Simulation summary

HSE06 gives interstitial O near the interface of amorphous HfO2 on amorphous InGa3Zn2O8 (0.0 Å into the amorphous HfO2 from interface 2, bonded to 2 O at charge +2, bonded to 2 Hf + 1 In + 1 Zn at charge -2) (remark: one site in one model; the defect moves or rebonds away from this site; its depth differs with its charge; this method missed its lab check; includes rebonding) a vertical level above valence band of amorphous InGa3Zn2O8 (charge +1 to 0) of 3.05 eV, a relaxation energy after the vertical transition (charge +1 to 0) of 2.02 eV and a mass-weighted displacement ΔQ between the charge states (+1/0) of 20.9 amu^½ Å.